Formula & System & Functional & Remark & Result \\
\hline
C₂H₄ adsorbed on amorphous Al₂O₃ (F: 7.2 nm⁻²) & coverage 0.90 per nm², intact & r2SCAN+rVV10 & one small patch, and a learned potential made the glass; the surface is metastable, as it has a lower form & deformation energy of the surface 0.23 eV; ΔE_def of the adsorbate 0.01 eV; interaction energy of the deformed adsorbate and surface -1.00 eV; E_ads,nl (nonlocal dispersion part of the adsorption energy) -0.17 eV; change in zero-point energy upon adsorption 0.07 eV; highest-frequency harmonic mode of the adsorbate 3223 1/cm \\
AlMe2(OiPr) adsorbed on bare Ta(110) & coverage 0.81 per nm², intact & r2SCAN+rVV10 & at best metastable, as a reacted form is lower in r2SCAN+rVV10 & deformation energy of the surface 0.44 eV; ΔE_def of the adsorbate 1.58 eV; interaction energy of the deformed adsorbate and surface -5.00 eV; E_ads,nl (nonlocal dispersion part of the adsorption energy) -0.63 eV \\
MoF6 adsorbed on bare α-MoO3(010) & coverage 0.77 per nm², intact & r2SCAN+rVV10 & - & deformation energy of the surface 0.01 eV; ΔE_def of the adsorbate 0.01 eV; interaction energy of the deformed adsorbate and surface -0.42 eV; E_ads,nl (nonlocal dispersion part of the adsorption energy) -0.27 eV \\
O₂ adsorbed on a bare amorphous InGaZnO₄ slab & coverage 0.86 per nm², intact & r2SCAN+rVV10 & one small patch, and a learned potential made the glass & deformation energy of the surface 0.01 eV; ΔE_def of the adsorbate 0.00 eV; interaction energy of the deformed adsorbate and surface -0.31 eV; E_ads,nl (nonlocal dispersion part of the adsorption energy) -0.11 eV; change in zero-point energy upon adsorption 0.02 eV; highest-frequency harmonic mode of the adsorbate 1589 1/cm \\
atomic H adsorbed on bare Ni(111) & coverage 1.20 per nm² & r2SCAN+rVV10 & - & deformation energy of the surface 0.01 eV; interaction energy of the deformed adsorbate and surface -2.94 eV; E_ads,nl (nonlocal dispersion part of the adsorption energy) -0.04 eV; change in zero-point energy upon adsorption 0.18 eV; highest-frequency harmonic mode of the adsorbate 1148 1/cm \\
1,3-dimethylimidazol-2-ylidene adsorbed on bare W(110) & coverage 0.88 per nm², intact & r2SCAN+rVV10 & - & deformation energy of the surface 0.28 eV; ΔE_def of the adsorbate 3.74 eV; interaction energy of the deformed adsorbate and surface -8.14 eV; E_ads,nl (nonlocal dispersion part of the adsorption energy) -0.77 eV \\
Co(0001) with adsorbed Mo(C₆H₆)₂ and no other surface species or termination layer & coverage 1.19 per nm², intact & r2SCAN+rVV10 & partly dissociated, with a bond stretched by over 18% & deformation energy of the surface 0.32 eV; ΔE_def of the adsorbate 6.35 eV; interaction energy of the deformed adsorbate and surface -8.29 eV; E_ads,nl (nonlocal dispersion part of the adsorption energy) -1.28 eV \\
EtCOOH adsorbed on β-Si3N4(0001) with 6.0 NH2 and 6.0 NH per nm² & coverage 0.67 per nm², intact & r2SCAN+rVV10 & - & deformation energy of the surface 0.17 eV; ΔE_def of the adsorbate 0.24 eV; interaction energy of the deformed adsorbate and surface -1.19 eV; E_ads,nl (nonlocal dispersion part of the adsorption energy) -0.25 eV \\
1,4-di-tert-butyl-1,4-diazabutadiene adsorbed on bare Cu(111) & coverage 0.67 per nm², intact & r2SCAN+rVV10 & - & deformation energy of the surface 0.39 eV; ΔE_def of the adsorbate 3.59 eV; interaction energy of the deformed adsorbate and surface -5.67 eV; E_ads,nl (nonlocal dispersion part of the adsorption energy) -1.07 eV \\
hydrogen atom adsorbed on the clean (110) facet of NiAl & coverage 1.08 per nm² & r2SCAN+rVV10 & - & deformation energy of the surface 0.07 eV; interaction energy of the deformed adsorbate and surface -2.84 eV; E_ads,nl (nonlocal dispersion part of the adsorption energy) -0.03 eV; change in zero-point energy upon adsorption 0.16 eV; highest-frequency harmonic mode of the adsorbate 1116 1/cm \\
ZnCl₂ on wurtzite-type ZnO(101̄0) bearing 3.0 singly coordinated OH, 3.0 bridging OH and 3.0 molecular H₂O per nm² & coverage 0.75 per nm², intact & r2SCAN+rVV10 & a bond of the surface opens & deformation energy of the surface 1.31 eV; ΔE_def of the adsorbate 1.06 eV; interaction energy of the deformed adsorbate and surface -4.61 eV; E_ads,nl (nonlocal dispersion part of the adsorption energy) -0.37 eV; change in zero-point energy upon adsorption 0.02 eV; highest-frequency harmonic mode of the adsorbate 338 1/cm \\
NH3 adsorbed on hydroxylated tetragonal SrTiO3(001), SrO-ended, with 3.3 OH that bridge two Sr and 3.3 lattice OH per nm² & coverage 0.83 per nm², intact & r2SCAN+rVV10 & the real surface's reconstruction is left out; the surface is metastable, as it has a lower form & deformation energy of the surface 0.12 eV; ΔE_def of the adsorbate 0.01 eV; interaction energy of the deformed adsorbate and surface -0.80 eV; E_ads,nl (nonlocal dispersion part of the adsorption energy) -0.12 eV; change in zero-point energy upon adsorption 0.07 eV; highest-frequency harmonic mode of the adsorbate 3575 1/cm \\
BF₃ on the silanol-free α-quartz SiO₂(0001) surface terminated by Si–O–Si bridges & coverage 0.70 per nm², intact & r2SCAN+rVV10 & - & deformation energy of the surface 0.01 eV; ΔE_def of the adsorbate 0.01 eV; interaction energy of the deformed adsorbate and surface -0.33 eV; E_ads,nl (nonlocal dispersion part of the adsorption energy) -0.15 eV; change in zero-point energy upon adsorption 0.02 eV; highest-frequency harmonic mode of the adsorbate 1447 1/cm \\
C₂H₆ on 4H-SiC(0001) terminated by one H atom per surface Si atom & coverage 1.02 per nm², intact & r2SCAN+rVV10 & - & deformation energy of the surface 0.00 eV; ΔE_def of the adsorbate 0.00 eV; interaction energy of the deformed adsorbate and surface -0.14 eV; E_ads,nl (nonlocal dispersion part of the adsorption energy) -0.12 eV \\
SiH₄/monoclinic ZrO₂(1̄11) adsorption system, bare surface & coverage 0.75 per nm², intact & r2SCAN+rVV10 & at best metastable, as a reacted form is lower in r2SCAN+rVV10 & deformation energy of the surface 0.91 eV; ΔE_def of the adsorbate 1.60 eV; interaction energy of the deformed adsorbate and surface -3.21 eV; E_ads,nl (nonlocal dispersion part of the adsorption energy) -0.25 eV; change in zero-point energy upon adsorption 0.11 eV; highest-frequency harmonic mode of the adsorbate 2214 1/cm \\
CHF₃ over Ru(0001) partly covered by a (2×2) O adlayer of one-quarter monolayer in hcp threefold hollows & coverage 0.99 per nm², intact & r2SCAN+rVV10 & - & deformation energy of the surface 0.01 eV; ΔE_def of the adsorbate 0.03 eV; interaction energy of the deformed adsorbate and surface -0.47 eV; E_ads,nl (nonlocal dispersion part of the adsorption energy) -0.23 eV; change in zero-point energy upon adsorption 0.01 eV; highest-frequency harmonic mode of the adsorbate 3128 1/cm \\
H₂S adsorbed on a bare amorphous HfO₂ slab & coverage 0.84 per nm², intact & r2SCAN+rVV10 & one small patch, and a learned potential made the glass; at best metastable, as a reacted form is lower in r2SCAN+rVV10 & deformation energy of the surface 0.29 eV; ΔE_def of the adsorbate 0.06 eV; interaction energy of the deformed adsorbate and surface -1.47 eV; E_ads,nl (nonlocal dispersion part of the adsorption energy) -0.20 eV; change in zero-point energy upon adsorption 0.08 eV; highest-frequency harmonic mode of the adsorbate 2639 1/cm \\
acetic acid adsorbed on bare β-Mo2N(001) & coverage 0.69 per nm², intact & r2SCAN+rVV10 & the surface is metastable, as it has a lower form & deformation energy of the surface 0.32 eV; ΔE_def of the adsorbate 3.59 eV; interaction energy of the deformed adsorbate and surface -5.85 eV; E_ads,nl (nonlocal dispersion part of the adsorption energy) -0.43 eV \\
SnCl₄ on an unpassivated Ge(100) wafer surface, p(2×2) with buckled dimers & coverage 0.78 per nm², intact & r2SCAN+rVV10 & partly dissociated, with a bond stretched by over 18%; the gap nearly closes, so it's sensitive to the cell and method; at best metastable, as a reacted form is lower in r2SCAN+rVV10 & deformation energy of the surface 1.17 eV; ΔE_def of the adsorbate 5.30 eV; interaction energy of the deformed adsorbate and surface -9.40 eV; E_ads,nl (nonlocal dispersion part of the adsorption energy) -0.53 eV; change in zero-point energy upon adsorption -0.01 eV; highest-frequency harmonic mode of the adsorbate 293 1/cm \\
CHF₃ on chlorinated r-TiO₂(110) with terminal and bridging Cl densities of 2.6 and 2.6 nm⁻² & coverage 0.87 per nm², intact & r2SCAN+rVV10 & - & deformation energy of the surface 0.06 eV; ΔE_def of the adsorbate 0.04 eV; interaction energy of the deformed adsorbate and surface -0.78 eV; E_ads,nl (nonlocal dispersion part of the adsorption energy) -0.29 eV; change in zero-point energy upon adsorption 0.03 eV; highest-frequency harmonic mode of the adsorbate 3149 1/cm \\
iPrOH adsorbed on hydroxylated rutile SnO2(110), with 4.7 terminal OH and 4.7 bridging OH per nm² & coverage 0.78 per nm², intact & r2SCAN+rVV10 & - & deformation energy of the surface 0.14 eV; ΔE_def of the adsorbate 0.02 eV; interaction energy of the deformed adsorbate and surface -0.96 eV; E_ads,nl (nonlocal dispersion part of the adsorption energy) -0.27 eV \\
atomic fluorine on the bare Nb(110) surface & coverage 0.81 per nm² & r2SCAN+rVV10 & - & deformation energy of the surface 0.10 eV; interaction energy of the deformed adsorbate and surface -6.01 eV; E_ads,nl (nonlocal dispersion part of the adsorption energy) -0.08 eV; change in zero-point energy upon adsorption 0.05 eV; highest-frequency harmonic mode of the adsorbate 373 1/cm \\
NH₃(ads) on freestanding ML-MoS₂ & coverage 0.72 per nm², intact & r2SCAN+rVV10 & - & deformation energy of the surface 0.00 eV; ΔE_def of the adsorbate 0.00 eV; interaction energy of the deformed adsorbate and surface -0.17 eV; E_ads,nl (nonlocal dispersion part of the adsorption energy) -0.10 eV; change in zero-point energy upon adsorption 0.02 eV; highest-frequency harmonic mode of the adsorbate 3590 1/cm \\
CF2 adsorbed on bare MgO(100) & coverage 0.71 per nm², intact & r2SCAN+rVV10 & at best metastable, as a reacted form is lower in r2SCAN+rVV10 & deformation energy of the surface 0.75 eV; ΔE_def of the adsorbate 0.72 eV; interaction energy of the deformed adsorbate and surface -3.22 eV; E_ads,nl (nonlocal dispersion part of the adsorption energy) -0.18 eV; change in zero-point energy upon adsorption 0.08 eV; highest-frequency harmonic mode of the adsorbate 1066 1/cm \\
Pt(111) with adsorbed CF₂ and no other surface species or termination layer & coverage 0.94 per nm², intact & r2SCAN+rVV10 & - & deformation energy of the surface 0.28 eV; ΔE_def of the adsorbate 0.06 eV; interaction energy of the deformed adsorbate and surface -3.38 eV; E_ads,nl (nonlocal dispersion part of the adsorption energy) -0.23 eV; change in zero-point energy upon adsorption 0.08 eV; highest-frequency harmonic mode of the adsorbate 1075 1/cm \\
AlCl3 adsorbed on bare Si(111), with adatoms and rest atoms (2×2) & coverage 0.65 per nm², intact & r2SCAN+rVV10 & - & deformation energy of the surface 0.16 eV; ΔE_def of the adsorbate 0.62 eV; interaction energy of the deformed adsorbate and surface -2.72 eV; E_ads,nl (nonlocal dispersion part of the adsorption energy) -0.30 eV; change in zero-point energy upon adsorption 0.01 eV; highest-frequency harmonic mode of the adsorbate 507 1/cm \\
CoCp2 adsorbed on Si0.5Ge0.5(100)-(2×1), with one H on each dimer atom & coverage 0.82 per nm², intact & r2SCAN+rVV10 & the gap nearly closes, so it's sensitive to the cell and method; one random arrangement of the alloy & deformation energy of the surface 0.00 eV; ΔE_def of the adsorbate 0.00 eV; interaction energy of the deformed adsorbate and surface -0.50 eV; E_ads,nl (nonlocal dispersion part of the adsorption energy) -0.40 eV \\
CHF₃ over fluorinated β-Ga₂O₃(010) bearing F at 2.9 nm⁻² in terminal and 8.7 nm⁻² in bridging sites & coverage 0.73 per nm², intact & r2SCAN+rVV10 & the surface is metastable, as it has a lower form & deformation energy of the surface 0.09 eV; ΔE_def of the adsorbate 0.07 eV; interaction energy of the deformed adsorbate and surface -0.82 eV; E_ads,nl (nonlocal dispersion part of the adsorption energy) -0.23 eV; change in zero-point energy upon adsorption 0.03 eV; highest-frequency harmonic mode of the adsorbate 3162 1/cm \\
H2O adsorbed on bare ZrN(100) & coverage 0.73 per nm², intact & r2SCAN+rVV10 & the program warned about an electronic state & deformation energy of the surface 0.03 eV; ΔE_def of the adsorbate 0.00 eV; interaction energy of the deformed adsorbate and surface -0.84 eV; E_ads,nl (nonlocal dispersion part of the adsorption energy) -0.13 eV; change in zero-point energy upon adsorption 0.07 eV; highest-frequency harmonic mode of the adsorbate 3709 1/cm \\
Rh(111) with adsorbed CF₃COOH and no other surface species or termination layer & coverage 1.01 per nm², intact & r2SCAN+rVV10 & - & deformation energy of the surface 0.10 eV; ΔE_def of the adsorbate 2.48 eV; interaction energy of the deformed adsorbate and surface -3.69 eV; E_ads,nl (nonlocal dispersion part of the adsorption energy) -0.48 eV \\
thiophene adsorbed on bare Cu2O(111) & coverage 0.81 per nm², intact & r2SCAN+rVV10 & - & deformation energy of the surface 0.52 eV; ΔE_def of the adsorbate 0.13 eV; interaction energy of the deformed adsorbate and surface -2.04 eV; E_ads,nl (nonlocal dispersion part of the adsorption energy) -0.42 eV \\
SiMe3Cl adsorbed on hydroxylated bixbyite In2O3(111), with 3.4 bridging OH per nm² & coverage 0.56 per nm², intact & r2SCAN+rVV10 & at best metastable, as a reacted form is lower in r2SCAN+rVV10 & deformation energy of the surface 0.05 eV; ΔE_def of the adsorbate 0.04 eV; interaction energy of the deformed adsorbate and surface -0.77 eV; E_ads,nl (nonlocal dispersion part of the adsorption energy) -0.38 eV \\